We ran PBEsol ΔSCF on r²SCAN+rVV10 geometries on a Cl atom (bonded to Ta) of intact adsorbed TaCl5 on bare (110)-oriented tungsten surface (coverage 0.88 per nm²) (remark: not checked against measurements; partly dissociated, with a bond stretched by over 18%; at best metastable, as a reacted form is lower; a charge-transfer final state, so the main line may lie higher) and found that its ΔE_B(Cl 2p3/2) + Φ(adsorbate-free surface), relative to the average over 5 Cl bonded to Ta in gaseous TaCl₅ is -2.70 eV.
We ran PBEsol on HSE06 geometries on an O vacancy (charge 0; 1.9 Å into the amorphous Al2O3 from the interface; nearest its centre are Al at 1.5 Å, Al at 1.8 Å and O at 2.2 Å) in a stack of a-Al₂O₃/bixbyite In₂O₃(001) (remark: atoms' shifts narrowly missed their lab check; one small model of the interface) and found that its defect-induced initial-state Al 2p core-level shift for one atom 3.4 Å from the defect center is 0.17 eV, its defect-induced initial-state O 1s core-level shift for one atom 3.5 Å from the defect center is 0.08 eV and its defect-induced initial-state O 1s core-level shift for one atom 3.6 Å from the defect center is 0.10 eV.
We ran RPBE on r²SCAN geometries on a zirconium-for-hafnium substitution in HfC (Fm3̄m) (rich limits set by the pure elements or spontaneous vacancies, ignoring other compounds) (remark: not checked against measurements) and found that its dissolution energy of Zr from bulk Zr (Hf-rich) is -0.71 eV and its dissolution energy of Zr from bulk Zr (C-rich) is -1.83 eV.
When a surface Pt atom (bonded to 9 Pt, and to Cl of the adsorbate; 1.2 Å below the adsorbate-free surface's top heavy atom) beside reacted SiMe3Cl (split into C3H9Si (on O) and Cl (on Pt)) on (2×2) phase of fcc-site O on Pt(111) at 1/4 ML coverage (coverage 0.94 per nm²) is calculated with PBEsol ΔSCF on r²SCAN+rVV10 geometries (remark: its lab check passed, but had no case like this; other products may be lower), the Pt 4f7/2 binding energy (referenced to the Fermi level, calibrated to one measured line) is 71.19 eV and the XPS chemical shift of Pt 4f7/2 from the substrate component is 0.13 eV.
When a stepped Ta(110) surface with a single Co adatom at a close-packed step is calculated with transition-state theory on RPBE with PBEsol's prefactor (remark: the same calculation in r2SCAN+rVV10 missed its lab check on barriers; functionals disagree on its spin), the Γ_hop per path for step descent at 25 °C is 6.3e-09 s⁻¹, the Γ_hop per path for step descent at 100 °C is 8.8e-05 s⁻¹, the Γ_hop per path for step descent at 250 °C is 4.7 s⁻¹ and the Γ_hop per path for step descent at 400 °C is 1900 s⁻¹.
We ran r2SCAN on a vacancy on the P site near the interface of Al₂O₃ and In-terminated InP (001) (2.0 Å into the InP from interface 1, the upper cation-terminated (001) face of InP against Al2O3, at a site bonded to 4 In) (remark: one site in one model; includes a wider rearrangement of the stack; not converged with the cell's size; a charge may be bound only by the small cell; the same calculation in HSE06 missed its lab check) and found that its effective correlation energy U (negative for negative-U behavior), charge state 0 is 0.11 eV and its effective correlation energy U (negative for negative-U behavior), charge state -1 is 0.55 eV.
When the band of the symmetric Hf-O stretch of OH bonded to two Hf (mixed with the bend of OH bonded to two Hf; Hf-O stretch of OH bonded to two Hf; 2 modes per cell) at the reacting site before the step O-H* + O-HfCl3* → (O)2HfCl2* + HCl (earlier: HfCl4 binds at O-H and loses Cl as HCl) on hydroxylated (1̄11) surface of monoclinic HfO₂ with 2.3 terminal OH/nm² and 2.3 bridging OH/nm² (1.3 nm² cell) is calculated with r²SCAN+rVV10 (remark: such values missed their lab check in r2SCAN+rVV10; less sure, as it couples to atoms that were held), the intensity-weighted mean harmonic frequency is 490 cm^-1 and the harmonic vibrational frequency upon H-to-D isotopic substitution is 442 cm^-1.
When a Si atom (bonded to 4 N at 1.69 to 2.03 Å; 2.9 Å from the defect's centre; 5.2 Å into the amorphous Si3N4 from the other interface) at an N vacancy (charge +1; 5.8 Å into the amorphous Si3N4 from the interface) in a stack of SiO₂/Si₃N₄ stack is calculated with r²SCAN ΔSCF on HSE06 geometries (remark: atoms' shifts narrowly missed their lab check; one small model of the interface; atoms move off their sites; a lower structure may be missing; the frozen core made Si's shifts 12% too large in test molecules), the ΔE_B(Si 2p) relative to the same atom in the defect-free system is 0.58 eV.
When an O atom (of a hydroxyl; neighbours Ga at 1.95 Å (which has 5 O), Ga at 2.03 Å (6 O), In at 2.32 Å (5 O); H at 0.994 Å; 0.99 Å from the defect) at interstitial H (charge +1; as a hydroxyl; nearest metals Ga at 2.5 Å, Ga at 2.6 Å, Ga at 2.6 Å, In at 2.8 Å and In at 2.9 Å) in amorphous In-Ga-O with In:Ga = 2:1 (1 eV broadening, energy scale calibrated to ZnO's measured peak) is calculated with r²SCAN with a full core hole (remark: not checked against measurements; a learned potential made the glass), the cross section at the 1st of 3 maxima in the O K-edge NEXAFS spectrum is 1.25 Mb, the O K-edge XAS peak cross-section (peak 2 of 3) is 1.07 Mb and the σ_peak (O K-edge XAS, peak 3 of 3) is 1.04 Mb.
We ran r2SCAN on AlP (F-43m) (in shear on (111) along [1-10], other stresses relaxed) and found that its relative change in shear-plane spacing at 1.4% shear strain is 0.0 %, its relative change in shear-plane spacing at 3.5% shear strain is 0.0 %, its relative change in shear-plane spacing at 7% shear strain is 0.0 %, its relative change in shear-plane spacing at 10.5% shear strain is 0.1 %, its relative change in shear-plane spacing at 14% shear strain is 0.1 % and its relative change in shear-plane spacing at 17.5% shear strain is 0.0 %.
We ran DD-PBE0 on HSE06 geometries on In on Sn's site next to Sb on Sn's site in rutile SnO2 (P42/mnm) (charge +1, spin 1/2, about Cs symmetry, nucleus: Sn with 6 O at 2.04 to 2.12 Å, 4.88 Å from the atom with the most spin, mean of 2 alike) and found that its net unpaired spin inside the atomic Voronoi polyhedron is 0.000 electrons.
When one H2O molecule in amorphous GeSe (at one cell's bottleneck, centred 2.07 Å from the nearest atom of the undisturbed glass, closest contact H to Se 2.00 Å, at the transition state) is calculated with r²SCAN+rVV10 (remark: a learned potential made the glass; bonds of the glass change; what the saddle joins is unconfirmed; the barrier is only a lower bound for its path; a lower path may be missing), the largest harmonic wavenumber of the guest species with the host immobilized is 3410 cm^-1, the 2nd highest harmonic frequency from the guest-only partial Hessian is 2860 cm^-1, the 3rd largest harmonic wavenumber of the guest species with the host immobilized is 1480 cm^-1, the rigid-host harmonic frequency ω of guest mode 4 (in descending order of frequency) is 770 cm^-1, the rigid-host harmonic frequency ω of guest mode 5 (in descending order of frequency) is 560 cm^-1 and the rigid-host harmonic frequency ω of guest mode 6 (in descending order of frequency) is 410 cm^-1.
When a gain peak (mostly the symmetric N-C stretch of CH3 bonded to N) in the infrared difference spectrum (after less before, reacting groups only, field normal to the surface, 20 cm-1 line width) of the step SiMe3(NMe2) → SiMe3* + NMe2* on siloxane-terminated α-quartz SiO₂(0001) (1.4 nm² cell) is calculated with r²SCAN+rVV10 (remark: not checked against measurements; the product may have lower forms), the IR intensity gain per cell, expressed as a single line of equal peak height is 43 km/mol.
When the reaction Rh(hfac)(CO)2* + O* → Rh(CF3C(O)CC(CF3)O)(CO)2* + OH* on Rh(111) precovered with 7.6 O per nm² (1.57 nm² cell, hfac: hexafluoroacetylacetonate) is calculated with rev-vdW-DF2 (remark: this method missed its lab check on clean surfaces' barriers; the layer rearranges into a higher form than its reference, and a lower one may exist; the layer has a lower arrangement that the search missed; the barrier may be too high, as the path starts above the reactants' lowest state; the search may have missed a lower arrangement of the layer), the reaction barrier referenced to the separately adsorbed reactants is 2.61 eV.
We ran r2SCAN on O vacancy in amorphous In–Ga–O with a cation ratio In:Ga of 1:5 (remark: a learned potential made the glass; not checked against measurements; the RPA puts such levels lower in energy) and found that its SD of the (+2/0) CTL over sites, with any downhill hop taken in both charge states is 0.25 eV.
When C on Si's site next to Hf on Si's site in β-Si3N4 (P63/m) (net spin 1 μB at charge -1 and 0 μB at charge -2) is calculated with HISS (remark: it has rearranged away from the named sites; the carrier changes its orbital on the way; one vibration describes it poorly; from an extrapolated curve; such barriers missed their lab check, and real ones can be far lower), the ΔE_b for hole capture, q = -2 (classical, from potential energy curves along the configuration coordinate) is 0.31 eV.
We ran r2SCAN on an O atom (neighbours Ga at 1.82 Å (which has 4 O), In at 2.11 Å (5 O), In at 2.18 Å (5 O); 3.09 Å from the defect) at an O vacancy (charge 0; the missing O was bonded to 2 In and 1 Ga; nearest metals Zn at 1.5 Å, Ga at 1.8 Å, In at 2.2 Å, In at 2.4 Å and In at 3.7 Å) in a-In–Ga–Zn–O with cation ratio In:Ga:Zn = 1:2:1 (remark: such values missed their lab check; a learned potential made the glass) and found that its ¹⁷O quadrupole coupling C_Q (eQV_zz/h) is 6.38 MHz and its asymmetry parameter η of the electric field gradient tensor is 0.33.
We ran LAK on r²SCAN geometries on an O atom (bonded to 1 In, 1 Ga and 2 Zn; 2.93 Å from the defect) at interstitial H (charge -1; as a hydroxyl; nearest metals Ga at 2.4 Å, Zn at 2.4 Å, In at 2.7 Å, Ga at 3.0 Å and Ga at 3.0 Å) in a-In–Ga–Zn–O with cation ratio In:Ga:Zn = 1:3:2 (remark: such values missed their lab check; a learned potential made the glass; metals trap two of the electrons, and in HSE06 such forms are almost never as stable as charge +1) and found that its ¹⁷O quadrupole coupling C_Q (eQV_zz/h) is 3.43 MHz.
We ran transition-state theory on r²SCAN+rVV10 on an In adatom on Au(111) (remark: this method missed its lab check on barriers; the prefactor is assumed, and may be tenfold off) and found that its per-path rate constant for adatom exchange with a surface atom at 25 °C is 3.1 s⁻¹, its per-path rate constant for adatom exchange with a surface atom at 100 °C is 650 s⁻¹, its per-path rate constant for adatom exchange with a surface atom at 250 °C is 280000 s⁻¹ and its per-path rate constant for adatom exchange with a surface atom at 400 °C is 8.2e+06 s⁻¹.
When sphalerite-structure GaN:(Ca,Ge) with 25 at.% Ca and 25 at.% Ge relative to all cations (stress-free, one quasi-random Ga24Ca12Ge12N48 cell) is calculated with HSE06 on r²SCAN+rVV10 geometries (remark: not checked against measurements), the E_VBM − E_VBM(wurtzite), aligned at the anions is 0.16 eV and the shift of the conduction band minimum from its wurtzite-phase value, referenced to the anions is -0.01 eV.
We ran r²SCAN+rVV10//rev-vdW-DF2 on SiCl₃* → SiCl₂* + Cl* on the Ni-terminated (100) surface of δ-Ni₂Si (b < a < c setting) with 5.7 SiCl/nm² preadsorbed (1.05 nm² cell) (remark: the same calculation in rev-vdW-DF2 missed its lab check on clean surfaces' barriers; the layer rearranges into a higher form than its reference, and a lower one may exist) and found that its energy barrier for the surface reaction from the adsorbed initial state is 0.15 eV, its E_a of the reverse step, with the products adsorbed apart as the reference is 0.44 eV and its change in transition-state energy from the clean surface, with both energies relative to the gas is 1.30 eV.
We ran r²SCAN+rVV10//rev-vdW-DF2 on atomic H adsorbed on Si-terminated C54-TiSi2(111) precovered with 13.9 H per nm² (1.36 nm² cell) (remark: the same calculation in rev-vdW-DF2 missed its lab check on clean surfaces; the surface itself rearranges; may include a further rebuilding of the surface) and found that its reaction energy of formation from gaseous H₂ is -0.23 eV and its adsorption energy difference from the bare surface (positive if weaker) is 0.08 eV.
We ran PBEsol ΔSCF on r²SCAN+rVV10 geometries on an N atom (in C8H25HfN4; bonded to 2 C and Hf; one of 3 alike) of reacted Hf(NMe2)4 (turned into C8H25HfN4 (with H from the slab, on O)) on Si₀.₅Ge₀.₅(100) slab with one Si-bound OH and one Ge-bound H per dimer, alternating between the two sides of the row (coverage 0.82 per nm²) (remark: its lab check passed, but had no case like this; one random arrangement of the alloy; other products may be lower) and found that its N 1s BE (vs. E_vac of the adsorbate-free surface, one-point calibration to experiment) is 402.26 eV.
When a gain peak (mostly the bend of NH bonded to C and two Cu) in the infrared difference spectrum (after less before, reacting groups only, field normal to the surface, 20 cm-1 line width) of the step aniline → NHPh* + H* (aniline dissociates at a bond to H) on Cu(111) with no preadsorbed species (0.9 nm² cell) is calculated with r²SCAN+rVV10 (remark: not checked against measurements; the product may have lower forms), the IR intensity gain per cell, expressed as a single line of equal peak height is 7.2 km/mol.
When an H atom (of a hydroxyl; nearest O at 1.015 and 1.55 Å; its O has Zn at 2.01 Å (which has 3 O), Ga at 2.03 Å (4 O), Zn at 2.07 Å (4 O)) at interstitial H (charge -1; as a hydroxyl; nearest metals Zn at 2.4 Å, Zn at 2.5 Å, Ga at 2.6 Å, Zn at 2.7 Å and Ga at 2.9 Å) in amorphous Ga-Zn-O with Ga:Zn = 1:1 is calculated with r2SCAN (remark: such values missed their lab check, which had only other elements; a learned potential made the glass; metals trap two of the electrons), the ²H C_Q is 0.161 MHz and the asymmetry parameter η of the electric field gradient tensor is 0.03.
When a Cl atom (in Cl4Hf; bonded to Hf; accepting an H bond from N; one of 3 alike) of reacted HfCl4 (turned into Cl4FHf (with F from the slab, on F and Ga)) on GaN(10-10), with one F on each top Ga and one H on each top N (coverage 1.01 per nm²) is calculated with PBEsol ΔSCF on r²SCAN+rVV10 geometries (remark: its lab check passed, but had no case like this; other products may be lower), the Cl 2p3/2 BE (vs. E_vac of the adsorbate-free surface, one-point calibration to experiment) is 204.25 eV.
When the transition state of the gas-phase ligand exchange Cu(hfac)(cod) + AlH3 → CuH(cod) + AlH2(hfac) (singlet path, step 2 of 2; cod: 1,5-cyclooctadiene, hfac: hexafluoroacetylacetonate) is calculated with ωB97X-D3(BJ), the imaginary frequency ν‡ (absolute value) is 53 cm^-1, the length of the additional Cu-Al bond between the two reactants is 2.42 Å, the Mayer bond order of the additional Cu–Al bond between the two reactants is 0.37, the length of the additional Cu-H bond between the two reactants is 2.04 Å, the Mayer bond order of the additional Cu–H bond between the two reactants is 0.18 and the sum of Hirshfeld charges on the atoms of the first reactant is 0.21 e.
We ran rev-vdW-DF2 on the AlCl₂F adsorbate on the IrAl(110) slab with mixed Al–Ir termination and a pre-existing F adlayer of 11.7 atoms/nm² (1.02 nm² cell) (remark: this method missed its lab check on clean surfaces; the surface itself rearranges; an adsorbed state may be short-lived; the layer has a lower arrangement that the search missed; may include a further rebuilding of the surface) and found that its E_ad (negative = bound) is -1.62 eV.
We ran r²SCAN+rVV10 on wurtzite-type AlN with yttrium substituted on 33.3% of the cation sites ((0001) film at 0% biaxial strain, one quasi-random Al32Y16N48 cell, uniform polarization reversal through the layered hexagonal structure) (remark: this method missed its lab check; real films switch at far lower fields) and found that its homogeneous-switching coercive field from the path's steepest slope, forward is 30.3 MV/cm and its intrinsic E_c from the steepest slope of the path (backward) is 30.7 MV/cm.
We ran r²SCAN on HSE06 geometries on a pair made of a lithium-for-gallium substitution and a tin-for-gallium substitution in beta-Ga₂O₃ (charge 0, spin 1/2, on the Ga site with 6 O at a mean 2.00 Å and the Ga site with 6 O at a mean 2.00 Å, about C1 symmetry, nucleus: Ga with 4 O at 1.81 to 1.90 Å, 1.9 Å from the atom with the most spin) (remark: the isotropic part lacks core polarization; in a test radical the isotropic part was over 25% off the all-electron value) and found that its Fermi contact term for ⁶⁹Ga is -86.8 MHz and its Ga-69 dipolar hyperfine constant A_dip (A∥ = A_iso + 2A_dip) is 2.19 MHz.
We ran r2SCAN on Cl on O's site in amorphous InGaZnO4 (at an O site originally bonded to Ga at 1.82 Å, Zn at 2.01 Å, In at 2.11 Å) (remark: a learned potential made the glass; not checked against measurements; one site in one model) and found that its Fermi level, counted upwards from the conduction band minimum, at which the ion takes two electrons and parts into a neutral O vacancy and a distant ion (charge +1) is 0.58 eV.
We ran CCSD(T)//ωB97X-D3(BJ) on the gas-phase dissociation Si(SiMe3)F3 → SiF3 + SiMe3 (remark: not checked against measurements) and found that its bond dissociation energy at 0 K is 3.76 eV.